First-principles data

compound & symmetry & functional & m$_e$* in the ab plane [m_0] & m$_e$* along c [m_0] \\
\hline
PbCdF6 & R-3 & r2SCAN & 0.67 & 0.59 \\